{"formula": "Ba2CaAu4Sn3", "sg": "P-4m2", "xc": "r2SCAN meta-GGA", "average partial charge on barium by Bader partitioning [e]": 1.30, "average partial charge on calcium by Bader partitioning [e]": 1.36, "average partial charge on gold by Bader partitioning [e]": -1.07, "average partial charge on tin by Bader partitioning [e]": 0.11}
{"formula": "AgCd2WO6", "sg": "C2/m", "xc": "HSE06 hybrid DFT", "theoretical min. direct gap [eV]": 2.01, "bandgap calculated with spin–orbit coupling (SOC) [eV]": 1.87}